- Zr4CdGa [I422], -1% uniaxial strain along [110]: HSEsol+SOC electronic density of states near the Fermi level (within about 0.2 eV) 0.647 states/eV per atom, energy difference ΔE with respect to the unstrained lattice 0.929 meV atom⁻¹, uniaxial stress σ (positive in tension) -1.314 GPa
- Ti3NiPd2Ge3 [Amm2], +4.5% uniaxial strain along [100], other dimensions held: DFT (PBEsol) electronic density of states near the Fermi level (within about 0.2 eV) 0.652 states/eV per atom, energy difference ΔE with respect to the unstrained lattice 20.46 meV atom⁻¹, uniaxial stress σ (positive in tension) 9.514 GPa
- Rh2CdCu3 [Cmmm]: r2SCAN+D3(BJ) electronic density of states near the Fermi level (within about 0.2 eV) 0.934 states/eV per atom
- 2H-TaS2, +3% biaxial strain in the (0001) plane, other dimensions held: rev-vdW-DF2 electronic density of states near the Fermi level (within about 0.2 eV) 0.884 states/eV per atom, energy difference ΔE with respect to the unstrained lattice 28.29 meV atom⁻¹, mean in-plane stress σ_∥ (positive = tensile) 7.497 GPa
- Ni4Cu3 [R3], on the lattice of Pt4Cu3: rMS-RPBEl electronic density of states near the Fermi level (within about 0.2 eV) 0.873 states/eV per atom, DOS spin polarization near E_F -54.76 %, largest atomic spin magnetic moment 0.663 Bohr magnetons
- CoGaF6 [R-3]: PBEsol+U electronic density of states near the Fermi level (within about 0.2 eV) 0.619 states/eV per atom, DOS spin polarization near E_F -100 %, largest atomic spin magnetic moment 3.241 Bohr magnetons
- Ti2Au3 [P4/nmm]: BEEF-vdW electronic density of states near the Fermi level (within about 0.2 eV) 0.587 states/eV per atom, DOS spin polarization near E_F 19.15 %, largest atomic spin magnetic moment 0.398 Bohr magnetons
- CaY3 [P-6m2]: HSE12s electronic density of states near the Fermi level (within about 0.2 eV) 1.351 states/eV per atom, average electron speed at the Fermi level 1.450 10⁵ m/s
- Sc3AlSi2 [Immm], +1.12% shear strain between [100] and [010]: HSE06 hybrid DFT electronic density of states near the Fermi level (within about 0.2 eV) 0.447 states/eV per atom, energy difference ΔE with respect to the unstrained lattice 0.781 meV atom⁻¹, shear component of the stress tensor 1.194 GPa
- Zr3C2 [R-3c]: HSE06 hybrid DFT electronic density of states near the Fermi level (within about 0.2 eV) 0.418 states/eV per atom
- TiTaMo2 [Pmmm]: MS-PBEl electronic density of states near the Fermi level (within about 0.2 eV) 1.146 states/eV per atom, average electron speed at the Fermi level 4.666 10⁵ m/s
- Pt3In4 [R-3m], on the lattice of Rh3In4: r2SCAN meta-GGA electronic density of states near the Fermi level (within about 0.2 eV) 0.327 states/eV per atom
- HfZr2CN2 [Immm]: GAM electronic density of states near the Fermi level (within about 0.2 eV) 0.270 states/eV per atom
- BaSr2CaPt [P4/mmm]: HSE12s electronic density of states near the Fermi level (within about 0.2 eV) 0.683 states/eV per atom
- Zr3FeZn2 [P4/mmm]: HSE06 hybrid DFT electronic density of states near the Fermi level (within about 0.2 eV) 0.474 states/eV per atom, DOS spin polarization near E_F 11.27 %, largest atomic spin magnetic moment 2.575 Bohr magnetons
- BaLaZn2Ga2 [P-3m1]: HSE06 hybrid DFT electronic density of states near the Fermi level (within about 0.2 eV) 0.312 states/eV per atom, G_VRH 29.84 GPa, E_VRH 73.16 GPa, elastic stiffness c11 111.5 GPa, elastic stiffness c12 14.36 GPa, elastic stiffness c13 23.20 GPa
- TiNbMoPt [F-43m], on the lattice of TiNbMoCo: PBEsol+SOC electronic density of states near the Fermi level (within about 0.2 eV) 0.874 states/eV per atom
- SrIn2 [P4/nmm]: HSE06 hybrid DFT electronic density of states near the Fermi level (within about 0.2 eV) 0.180 states/eV per atom
- Ti4IrAu [P4/mmm]: DFT (PBEsol) electronic density of states near the Fermi level (within about 0.2 eV) 0.499 states/eV per atom, G_VRH 73.22 GPa, E_VRH 191.8 GPa, elastic stiffness c11 276.4 GPa, elastic stiffness c12 106.0 GPa, elastic stiffness c13 143.6 GPa
- AlTe [Fm-3m], +1.5% uniaxial strain along [001], other dimensions held: vdW-DF-C09 electronic density of states near the Fermi level (within about 0.2 eV) 0.454 states/eV per atom, average electron speed at the Fermi level 9.494 10⁵ m/s, energy difference ΔE with respect to the unstrained lattice 2.038 meV atom⁻¹, uniaxial stress σ (positive in tension) 1.504 GPa
- Zr6AlC [R-3], on the lattice of Zr6AlO: r2SCAN meta-GGA electronic density of states near the Fermi level (within about 0.2 eV) 0.927 states/eV per atom
- YPdHgGe2 [I-4m2], on the lattice of YPdZnGe2: PBEsol+SOC electronic density of states near the Fermi level (within about 0.2 eV) 0.213 states/eV per atom
- Mg2AuIn [Cmmm]: DFT (PBEsol) electronic density of states near the Fermi level (within about 0.2 eV) 0.287 states/eV per atom, average electron speed at the Fermi level 10.56 10⁵ m/s, intraband plasma frequency ω_p (isotropic average) 8.210 eV, ⟨ρλ⟩ (orientational average) 9.425 10⁻¹⁶ Ω m²
- MoNi6Zn [P4/mmm], on the lattice of MoPd6Zn: DFT-LDA (remark: doubtful: the average over energy may be far from the value at the Fermi level itself, and can even change the other way) electronic density of states near the Fermi level (within about 0.2 eV) 0.752 states/eV per atom